Computed values

At the r2SCAN+rVV10 level, MoF6 adsorbed on a full inhibitor layer of acetylacetone (enol) (bound by Hacac → C5H7O2* + H*; 0.7 per nm²) on amorphous SiO2 with 4.1 OH per nm² (1.45 nm² cell) (remark: one patch of a glass that a learned potential made; the slab has a lower form) shows a closest F···H contact, F of the molecule to H of the surface of 1.98 Å, a vertical position of the precursor's Mo atom relative to the topmost non-hydrogen atom of the unperturbed layer, positive above of -2.4 Å and a net charge of the adsorbed molecule by Bader charge analysis of -0.04 e.